With r²SCAN, we obtain for vanadium telluride (V9Te8) in P1 a lattice constant a of 7.121 Å, a lattice constant b of 7.210 Å and a lattice constant c of 7.571 Å.
Calculations on B at the Ga position (next to 4 As) in ordered In0.6Ga0.4P0.4As0.6 in Imm2 (substitution level 1/6) with r²SCAN yield a lattice constant a of 4.073 Å, a lattice constant b of 4.085 Å, a lattice constant c of 29.20 Å, a mean distance from the doped site to its 4 nearest neighbours of 2.171 Å and a change in volume per atom of -2.964 %.
Calculations on Ta3Fe8Sn in R3m with GGA-PBEsol yield a lattice constant a of 4.773 Å, a lattice constant c of 23.37 Å, a density of 11.98 g/cm³, a mean distance to the nearest neighbour of 2.504 Å and a mean distance from Fe to its 6 nearest neighbours of 2.386 Å.
With r²SCAN, we obtain for Fe5CoGe6 in P2/m (remark: doubtful) a lattice constant a of 5.022 Å, a lattice constant b of 4.038 Å and a lattice constant c of 8.469 Å.
Calculations on NpAl4 intermetallic in C2/c with GGA-PBEsol (remark: not the ground state) yield a lattice constant a of 7.474 Å, a lattice constant b of 13.72 Å and a lattice constant c of 4.395 Å.
With GGA-PBEsol, we obtain for Pb substituting for Ag (12-fold site) in YAg8Al4 in C2/m (1 in 16) a lattice constant a of 10.81 Å, a lattice constant b of 9.132 Å, a lattice constant c of 5.357 Å, a mean distance from the doped site to its 12 nearest neighbours of 3.017 Å and a change in volume per atom of 2.784 %.
Calculations on La3Zn2Al in P4/mmm with r²SCAN yield a lattice constant a of 3.730 Å, a lattice constant c of 11.59 Å, a density of 5.919 g/cm³, a mean distance to the nearest neighbour of 3.258 Å and a shortest distance between two atoms of 3.233 Å.
With r²SCAN, we obtain for Nb substituting for Li in ferroelectric LiTaO3 in R3c (1 in 8) a lattice constant a of 5.149 Å, a lattice constant c of 13.94 Å, a mean distance from the doped site to its 6 nearest neighbours of 2.189 Å and a change in volume per atom of 1.470 %.
Calculations on Ge at the Sn position in MnCo2Sn intermetallic in P4/mmm (Ge doping level: 12.5%) with GGA-PBEsol yield a lattice constant a of 4.045 Å, a lattice constant c of 3.117 Å, a mean distance from the doped site to its 14 nearest neighbours of 2.673 Å and a change in volume per atom of -1.486 %.
Calculations on MgS5SeZn5 in P3m1 with r²SCAN yield a lattice constant a of 3.874 Å and a lattice constant c of 19.00 Å.
With GGA-PBEsol, we obtain for Mg at the Zn position in LaOPZn in R-3m (substitution level 1/8) a lattice constant a of 4.013 Å, a lattice constant c of 31.15 Å, a mean distance from the doped site to its 4 nearest neighbours of 2.500 Å and a change in volume per atom of 0.958 %.
With r²SCAN, we obtain for Zr2InAl in I4/mmm a lattice constant a of 4.358 Å and a lattice constant c of 8.683 Å.